First-principles data

Task: estimate the DFT (r2SCAN) result for delta-Ni2Al3 in P-3m1 (+0.75% shear strain between [0001] and [11-20]).
Answer: lowest optical phonon frequency at Γ (imaginary shown as negative) 207.8 cm-1

Q: What does DFT (r2SCAN) give for Ga3PAs2 in P63mc?
A: The lowest optical phonon frequency at Γ (imaginary shown as negative) is 41.82 cm-1, the directionally averaged lattice thermal conductivity κ_L at room temperature is 34.13 W/m·K, the κ_L (⊥ c, 300 K) is 37.88 W/m·K, the κ_L,c(300 K) is 26.63 W/m·K and the isotropic average of the lattice thermal conductivity tensor at room temperature in the absence of isotopic disorder is 34.97 W/m·K.

Task: estimate the DFT (r2SCAN) result for ilmenite sodium metaniobate (-2% biaxial strain in the (0001) plane).
Answer: lowest optical phonon frequency at Γ (imaginary shown as negative) 165.0 cm-1, ε_∞ (isotropic average) 3.738, orientationally averaged refractive index in the long-wavelength limit 1.933 and optical anisotropy Δn (n_e − n_o) -0.375

Q: What does r2SCAN+rVV10 give for 2H-MoTe2 in P63/mmc?
A: The lowest optical phonon frequency at Γ (imaginary shown as negative) is 23.77 cm-1.

Q: What does DFT (r2SCAN) give for tetragonal Ag4NaBr5 in I4/mmm (-0.8% biaxial strain in the (001) plane)?
A: The lowest optical phonon frequency at Γ (imaginary shown as negative) is 21.49 cm-1.

Task: estimate the DFT-PBEsol result for orthorhombic SnGaZn2Sr in Imm2.
Answer: lowest optical phonon frequency at Γ (imaginary shown as negative) 56.29 cm-1

Task: estimate the DFT-PBEsol result for Al2AsSb in Pmn21.
Answer: lowest optical phonon frequency at Γ (imaginary shown as negative) 41.21 cm-1

Task: estimate the hybrid DFT (HSE06) result for tetragonal Co2LuGe2 in I4/mmm (+3% uniaxial strain along [001]).
Answer: lowest optical phonon frequency at Γ (imaginary shown as negative) 102.5 cm-1

Q: What does DFT-PBEsol give for double perovskite tricalcium tungstate?
A: The lowest optical phonon frequency at Γ (imaginary shown as negative) is 73.09 cm-1.

Q: What does hybrid DFT (HSE06) give for tetragonal Zr3Ba4O10 in I4/mmm?
A: The lowest optical phonon frequency at Γ (imaginary shown as negative) is 56.01 cm-1.

Q: What does MACE-MPA-0 (machine-learned potential) give for tetragonal NiPt2Co in P4/mmm?
A: The lowest optical phonon frequency at Γ (imaginary shown as negative) is 97.50 cm-1.

Q: What does PET-OMAD-S (machine-learned potential) give for monoclinic AuTa in P2_1/m (on the lattice of VAu)?
A: The lowest optical phonon frequency at Γ (imaginary shown as negative) is 80.19 cm-1.